First-principles data

AlIn2N3 (P-3m1, no. 164)
functional: DFT-LDA
electron effective mass: 0.13 electron masses

AlH3 (R-3c, no. 167), uniaxial strain ∥ [0001]: -1%
functional: r2SCAN meta-GGA
electron effective mass: 0.33 electron masses

hexagonal BN, uniaxial strain ∥ [1-100]: -1%
functional: GFN1-xTB (tight binding)
electron effective mass: 0.71 electron masses

Cu2HgHfS4 (I-42m, no. 121)
functional: GGA-PBE
electron effective mass: 0.44 electron masses

PbCdS2 (R3m), at 6 GPa
functional: GGA-PBE
electron effective mass: 0.62 electron masses

TaVO5 (P21/m, no. 11), biaxially strained by +3% in the (010) plane, cell otherwise fixed
functional: r2SCAN meta-GGA
remark: doubtful
electron effective mass: 4.05 electron masses

delafossite CuYO2 (R-3m, no. 166)
functional: GGA-PBEsol
electron effective mass: 0.63 electron masses

ordered AlP0.5As0.5 (R3m, no. 160)
functional: r2SCAN meta-GGA
electron effective mass: 0.32 electron masses

GeSi2 (Cm), -0.75% uniaxial strain along [001]
functional: GFN1-xTB (tight binding)
remark: doubtful
electron effective mass: 0.31 electron masses

WO3 (P-421m, no. 113), under biaxial strain of +2.4% in the (001) plane
functional: r2SCAN meta-GGA
electron effective mass: 0.48 electron masses
observed: unstrained WO3 (P21/c): electron mass = 0.9 m_e (298 K, approximate value)

LuGa2AlO6 (Cm, no. 8)
functional: GGA-PBEsol
electron effective mass: 0.32 electron masses

ordered Ga0.625Al0.375N (Cm, no. 8), under biaxial strain of -2.4% in the (001) plane
functional: DFT-LDA
electron effective mass: 0.24 electron masses

BPO4 (I222), +1.5% uniaxial strain along [100]
functional: PBE+D3(BJ)
electron effective mass: 0.59 electron masses

Li2ZnSnSe4 (I-4, no. 82), under biaxial strain of +1% in the (001) plane
functional: GGA-PBEsol
electron effective mass: 0.24 electron masses

SnWO5 (I4mm, no. 107)
functional: GGA-PBE
remark: doubtful
electron effective mass: 1.47 electron masses

CdSn2O3 (C2/m, no. 12), uniaxial strain ∥ [010]: +2.4%
functional: GGA-PBEsol
electron effective mass: 0.47 electron masses

InS, 2D sheet, in-plane uniaxial ε = +0.8%, ⊥ shortest lattice translation
functional: r2SCAN+D4
electron effective mass: 0.25 electron masses

SnZnO2 (P21/m, no. 11)
functional: r2SCAN+rVV10
electron effective mass: 0.38 electron masses

GeSe, 2D sheet, strained +3% along both in-plane axes
functional: GGA-PBEsol
electron effective mass: 0.26 electron masses

As2SiWO8 (Pm, no. 6)
functional: DFT-LDA
electron effective mass: 1.59 electron masses

W2Se3Te (Imm2)
functional: optB88-vdW
remark: doubtful
electron effective mass: 0.45 electron masses

KScTi2O6 (I-42m)
functional: r2SCAN meta-GGA
electron effective mass: 1.34 electron masses

Ga2AlAs3 (P3m1, no. 156)
functional: GGA-PBEsol
electron effective mass: 0.06 electron masses

ScInN2 (R-3m)
functional: GGA-PBEsol
electron effective mass: 0.70 electron masses

ordered Sn0.25Ge0.25Si0.5O2 (Cmm2, no. 35)
functional: GGA-PBEsol
electron effective mass: 0.31 electron masses

ordered In0.5Al0.5As (F-43m, no. 216)
functional: GGA-PBE
electron effective mass: 0.06 electron masses

BaPbTiSnO6 (P42/mmc, no. 131), uniaxial strain ∥ [001]: -1.6%
functional: RPBE
electron effective mass: 0.65 electron masses

Ti2SnGeO8 (Cmm2)
functional: DFT-LDA
electron effective mass: 1.35 electron masses

GaS, sheet, on the lattice of GaSe
functional: r2SCAN+D3(BJ)
electron effective mass: 0.20 electron masses

Ge2O3 (P21/c, no. 14)
functional: GGA-PBE
electron effective mass: 0.93 electron masses

InGaAlP3 (Cm), at 1 GPa
functional: PBEsol+D3(BJ)
remark: doubtful
electron effective mass: 0.34 electron masses

LiAsF6 (R-3, no. 148), fixed LiPF6 cell
functional: r2SCAN meta-GGA
electron effective mass: 1.19 electron masses